DFT results

revPBE gives Mg4N (Pm-3m) a bulk modulus of 60 GPa.
MACE-MPA-0 (machine-learned potential) predicts that Al8P2Bi3Sb3 (P3m1) has a bulk modulus of 56 GPa.